Task: estimate the r2SCAN meta-GGA result for SnAl2Y2Si (Amm2).
Answer: unscreened plasma frequency 3.94 eV, rms band velocity at the Fermi level 6.76 ×10⁵ m/s, electrical resistivity times electron MFP 22.8 ×10⁻¹⁶ Ω m², ω_p,min 3.16 eV, ħω_p (max) 4.48 eV and electrical resistivity times electron mean free path (ρ·λ) for transport along the best axis 16.5 ×10⁻¹⁶ Ω m²

Q: What does r2SCAN+rVV10 give for SnLaBr5 (P21/m)?
A: The 5d-projected electron count per La site in the occupied bands is 1.7, the 4f-projected electron count per La site in the occupied bands is 0.2, the mean energy of the filled lanthanum 4f states measured from the valence band edge is -1.53 eV, the 5s-projected electron count per Sn site in the occupied bands is 2.0, the mean energy of the filled tin 5s states measured from the valence band edge is -4.61 eV and the 5p-projected electron count per Sn site in the occupied bands is 1.4.

Task: estimate the r2SCAN meta-GGA result for Ag6YCa5 (Cmmm).
Answer: shortest Y–Ag bond length 3.10 Å and shortest Ca–Ag bond length 3.13 Å

Task: estimate the r2SCAN+rVV10 result for C28H40O2 (P-1).
Answer: B/G ratio 1.65, v_l 3.98 km/s, transverse wave speed c_T 2.31 km/s, mean sound speed 2.56 km/s, Debye characteristic temperature 377 K and amorphous limit of the lattice thermal conductivity 1.2 W m-1 K-1

Task: estimate the r2SCAN+U result for Li2Cu2S3O12 (C2/c).
Answer: energy above the ground-state hull 27 meV per atom and theoretical density 3.26 g cm⁻³

Task: estimate the r2SCAN+rVV10 result for Ba4WN4Cl2 (P21/m).
Answer: B/G ratio 1.98, v_l 3.28 km/s, transverse wave speed c_T 1.80 km/s, mean sound speed 2.01 km/s, Debye characteristic temperature 205 K and amorphous limit of the lattice thermal conductivity 0.45 W m-1 K-1

Q: What does r2SCAN meta-GGA give for AgCu2Pd9 (P4/mmm) (remark: metallic, and in good metals electrons carry most of the heat)?
A: The B/G ratio is 3.42, the v_l is 4.58 km/s, the transverse wave speed c_T is 2.10 km/s, the mean sound speed is 2.37 km/s, the Debye characteristic temperature is 289 K and the amorphous limit of the lattice thermal conductivity is 0.82 W m-1 K-1.

Q: What does r2SCAN meta-GGA give for CsYSe2O6 (Pa-3)?
A: The average Bader volume of Cs is 33.7 Å3, the average Bader volume of Y is 12.7 Å3, the average Bader volume of Se is 15.1 Å3 and the average Bader volume of O is 16.2 Å3.